Computed values

Hf(HI)N adsorbed on the Hf/N-terminated HfN(100) surface by r2SCAN+rVV10//rev-vdW-DF2 (remark: the same calculation in rev-vdW-DF2 missed its lab check; the program warned about an electronic state; some starts fell apart, so it may be short-lived) → formation energy (against Hf(s), HI(g), NH3(g) and H2(g)) -0.46 eV